DFT results

wurtzite AlN (space group P6$_3$mc, #186), Zr$_\text{Al}$ center, μ$_{tot}$(q = +1) = 0 μB, μ$_{tot}$(q = 0) = 1 μB / HISS (remark: such values missed their lab check) / full width at half maximum of the emission band at 0 K for electron capture at charge +1: 0.51 eV / emission linewidth at 0 K for hole capture by the 0 charge state: 0.53 eV
first intermediate in the aqueous cleavage of the Si-N bond of Si(NH2)2F-NH2 (a cluster model of silicon nitride) by F⁻, 3 further explicit waters, etchant at 1 mol/L, associative path; at this point: adduct / B3LYP-D4/C-PCM / r(Si–N_leaving): 1.726 Å / length of the new Si-O bond: 1.939 Å / angle between the newly formed bond and the leaving-group bond: 87 degrees
pristine TiN (100) facet, C atom (bonded to 3 H and N; one of 8 alike) of intact adsorbed Hf(NMe2)4, at a coverage of 0.86/nm² / PBEsol ΔSCF on r²SCAN+rVV10 geometries (remark: not checked against measurements; the hole is probably overscreened in this small cell) / ΔBE(C 1s) vs. C bonded to 3 H and N in Hf(NMe2)4(g) after adding Φ of the adsorbate-free surface: -1.61 eV
amorphous HfO2 with 6.7 OH per nm², reaction O-[C4H12NSi]* + Hf(NMe2)4 → O-Hf(NMe2)3* + [C4H12NSi]NMe2 (Hf(NMe2)4 = tetrakis(dimethylamido)hafnium) at a full inhibitor layer of bis(dimethylamino)dimethylsilane (bound by SiMe2(NMe2)2 + H* → SiC4H12N* + C2H7N; 1.7 per nm²), less one molecule per cell,, 1.19 nm² cell, gas at 10 Pa / transition-state theory on rev-vdW-DF2//r²SCAN+rVV10 (remark: not checked against measurements; from a constrained structure, not a true saddle; one patch of a glass that a learned potential made; other bonds change too; the separated products may be too high; with estimated vibrations) / lg(r$_{net}$ / s⁻¹) per site, competing pathways excluded, T = 150 °C: -9.5 / lg(r$_{net}$ / s⁻¹) per site, competing pathways excluded, T = 250 °C: -9.1 / lg(r$_{net}$ / s⁻¹) per site, competing pathways excluded, T = 350 °C: -8.9
reaction Ru(C2H5)Cp(CO)2(g) + 6 H2(g) + NH3(g) → Ru(s) + HCN(g) + 2 CO(g) + 6 CH4(g) / CCSD(T) with measured sublimation enthalpies / enthalpy of reaction at 298 K: -2.90 eV
MgSiO$_3$ glass, reaction Mg-O + H2O → Mg-OH + H-O of one molecule with one Mg-O bond, at one 3.04 Å bond picked as typical, with the attacked Mg bonded to 5 O, and the leaving O to 2 Si at angles of 77° and 149° to the bond / r²SCAN+rVV10 (remark: barely checked against measurements; a learned potential made the glass; other bonds change too; probably about 0.2 eV too low, to judge by coupled cluster on molecules; the search is unsure in glasses with a metal; the attacked bond doesn't fully break; counted from a lower form of the glass) / E(TS) − E(free molecule) − E(empty glass): 0.86 eV
the gas-phase silylation Ta(CH3)3Cl2 + SiH4 → Ta(SiH3)(CH3)3Cl + HCl / transition-state theory with Eckart tunneling on CCSD(T)//ωB97X-D3(BJ) (remark: not checked against measurements; its basis overbinds saddles with such heavy atoms, so the barrier is probably too low) / decadic logarithm of the reaction rate constant in cm³ per molecule per second at 100 °C in the high-pressure limit: -40.2 / decadic logarithm of the reaction rate constant in cm³ per molecule per second at 200 °C in the high-pressure limit: -34.3 / decadic logarithm of the reaction rate constant in cm³ per molecule per second at 300 °C in the high-pressure limit: -30.5 / decadic logarithm of the reaction rate constant in cm³ per molecule per second at 400 °C in the high-pressure limit: -27.7
Al$_2$SiO$_5$ glass, one N2 molecule, at the minimum-energy site of one simulation cell, centre 2.71 Å from the closest atom of the guest-free glass, closest contact N···Al = 2.34 Å / rev-vdW-DF2 on r²SCAN+rVV10 geometries (remark: not checked against measurements; a learned potential made the glass) / E$_{sol}$ (vs. free gas, < 0 if bound): -0.30 eV
a-HfO$_2$/a-SiO$_2$ between TiN(001) electrodes with 1.7 extra O atoms per nm², Ti atom (bonded to 5 N at 2.02 to 2.16 Å and 1 F at 2.23 Å; bonded to the added F; in the electrode's outer plane against the amorphous SiO2) at F on O's site (2.1 Å into the amorphous SiO2 from the electrode's outer plane) in a stack / r2SCAN meta-GGA (remark: one small model of the interface) / ground-state net Bader charge on the titanium atom: 1.94 e
wurtzite-type Al$_{0.67}$Sc$_{0.33}$N with calcium substituted on 2.08% and silicon on 2.08% of the cation sites, fully relaxed, single Al$_{30}$Sc$_{16}$SiCaN$_{48}$ SQS / r²SCAN+rVV10 / density: 3.385 g/cm3 / effective polar phonon wavenumber perpendicular to c: 606 cm^-1 / effective IR-active phonon frequency for E ∥ c: 490 cm^-1
hafnium at the coincidence-lattice interface of copper (111) with the nitrogen-terminated (111) face of TiN, A = 0.66 nm² per solute, coincidence lattice of 4:3 surface meshes, azimuthal rotation 30°, TiN strained by -2.4% and -2.4% / RPBE (remark: the same calculation in r2SCAN missed its lab check; an idealized interface, with no sites tried inside the TiN; the two sides sheared, so it depends on the coverage) / ΔW$_{sep}$ per solute atom (Rice-Wang), solute on the TiN fracture surface, negative for embrittlement: -0.64 eV
a-In–Ga–Zn–O with cation ratio In:Ga:Zn = 2:1:2, O atom (bonded to 2 In, 1 Ga and 1 Zn; 3.67 Å from the defect) at interstitial H (charge -1; as a hydroxyl; nearest metals Ga at 2.3 Å, In at 2.4 Å, In at 2.6 Å, Zn at 2.7 Å and In at 2.9 Å) / r2SCAN meta-GGA (remark: not checked against measurements; a learned potential made the glass; metals trap two of the electrons, and in HSE06 such forms are almost never as stable as charge +1; without the cell's charged background, about 0.2 eV higher per unit of positive charge; with the core hole its sign may differ) / O 1s BE shift (initial state only) vs. mean O BE of the defect-free film: 0.21 eV / O 1s binding energy shift without final-state effects, relative to the same atom in the absence of the defect: -0.28 eV
Si-I, Hf$_\text{i}$ center, charge +1, spin 3/2, about Td symmetry, nucleus: Si with 4 Si at 2.36 Å, 8.06 Å from the atom with the most spin, mean of 24 alike / HSE06 hybrid DFT (remark: the isotropic part lacks core polarization) / isotropic hyperfine interaction with the ²⁹Si nucleus: -2.36 MHz / axial spin-dipolar term b of the ²⁹Si A-tensor (A∥ = a$_{iso}$ + 2b): -0.07 MHz
Al$_3$Lu (space group Pm-3m, #221) / PBEsol + defect scattering theory (remark: not checked against measurements; this defect holds the excess only above a site fraction of about 2e-05 at 400 °C) / dilute-limit residual resistivity increase per at.% of excess Al, off-stoichiometry accommodated by Al antisites on the Lu sublattice: 10.7 μΩ·cm
a (110) superlattice of rock-salt MgO and BeO, 4 and 2 cation planes in turn, stress-free, space group P21, pseudocubic axes a ≤ b / GGA-PBEsol (remark: the same calculation in PBEsol on the r2SCAN+rVV10 structure missed its lab check) / high-frequency dielectric constant along a: 3.15 / ε^∞_bb: 3.11 / optical dielectric constant along the c axis: 3.14
gaseous GeH2(NH2), name: amidodihydridogermanium / ωB97M-V//ωB97X-D3(BJ) / positive-ion energy change on relaxing from the neutral's geometry: -1.03 eV / anion relaxation energy (E$_{relaxed}$ − E$_{neutral}$ geometry): -0.73 eV
amorphous silicon oxycarbide with 9% C and no H (modelled as Si42C10O64), reaction Si-O + H2O → Si-OH + H-O of one molecule with one Si-O bond, at one 1.63 Å bond picked as typical, with the attacked Si bonded to 4 O, and the leaving O to 2 Si at an angle of 134° to the bond / r²SCAN on r²SCAN+rVV10 geometries (remark: barely checked against measurements; the glass is a bond-switching model; probably about 0.2 eV too low, to judge by coupled cluster on molecules; the attacked bond doesn't fully break) / E(TS) − E(free molecule) − E(empty glass): 1.47 eV / energy barrier relative to the most stable pre-reaction complex at the bond: 1.42 eV
Si•(O₂Si) dangling bond near the Si(110)/SiO$_2$ boundary, 1.4 Å into the amorphous SiO2 from interface 1, total charge 0, reaction: Si-H → bare Si + H in a nearby bond / r²SCAN + harmonic transition-state theory (remark: one path at one site in one model; the bonds that change differ from those named; a lower spin state wasn't relaxed; only H's modes are counted, with one too many at the saddle; no tunnelling; the same calculation in HSE06 missed its lab check) / forward-rate isotope ratio, H over D, at T = 125 °C: 1.7 / forward-rate isotope ratio, H over D, at T = 400 °C: 1.3 / reverse H/D kinetic isotope effect at 125 °C: 1.5 / reverse H/D kinetic isotope effect at 400 °C: 1.2
bare (110) face of tungsten, reaction AlMe2(OiPr) → AlC4H10O* + CH3* (AlMe2(OiPr) = isopropoxodimethylaluminium) at a full inhibitor layer of butanethiol (bound by BuSH → C4H9* + S* + ½ H2; 2.7 per nm²), A = 1.48 nm², P = 10 Pa / transition-state theory on rev-vdW-DF2//r²SCAN+rVV10 (remark: not checked against measurements; from a constrained structure, not a true saddle; the inhibitors move aside, over an unknown barrier; the top may be a constrained point on the way into the layer; with estimated vibrations) / E$_a$(from adsorbed state, 250 °C) in the Arrhenius rate law: 0.71 eV / log10 of the rate constant from the adsorbed state in s⁻¹ at 250 °C: 6.6 / log10(k$_{rev}$/s⁻¹) at 250 °C: -0.9 / log10 of the forward turnover frequency in s⁻¹ at 250 °C, neglecting the reverse reaction: -3.4
isolated neutral F–Co atom pair, lowest state identified, atoms colliding head-on, vs. initial relative kinetic energy / scalar-relativistic ωB97M-V (remark: not checked against measurements) / r$_{min}$(E = 1000 eV): 0.3935 Å / r$_{min}$(E = 3000 eV): 0.2487 Å
gas-phase reaction Bi(OH)$_2$⁻ → Bi(OH) + OH⁻ / ωB97M-V//ωB97X-D3(BJ) (remark: not checked against measurements) / dissociation energy at 0 K: 2.38 eV
clean (10-10) face of GaN, reaction Be (adatom) + Ga (top layer) → Be (top layer) + Ga (adatom) (incorporation of an adatom), cell cross-section 1.32 nm² parallel to the surface / HSE06-D3(BJ)//r²SCAN+rVV10 (remark: not checked against measurements) / E$_{inc}$ (negative = favorable): -2.00 eV
NTi$_2$ (space group P4$_2$/mnm, #136), interstitial Mo diffusion / optB86b-vdW on r²SCAN geometries (remark: not checked against measurements; a lower, disordered structure isn't counted) / migration energy along [001]: 0.36 eV / 3D migration barrier: 0.57 eV / formation energy of the highest transition state for Mo migration, referenced to bulk Mo: 6.02 eV
α-cristobalite SiO2(101) with 4.9 single silanols per nm², reaction O-Hf(NEtMe)3* + NH2 → O-Hf(NEtMe)2(NMeCHMe)* + NH3 (hydrogen abstraction by a radical; following O-H* + Hf(NEtMe)4 → O-Hf(NEtMe)3* + HNEtMe; the grafted Hf is bonded to one O and one OH of the surface), 1.63 nm² cell / HSE06-D3(BJ)//r²SCAN+rVV10 (remark: not checked against measurements; no saddle was found) / energetic span of the reaction path, desorption included (largest rise from any state to a later one): 0.14 eV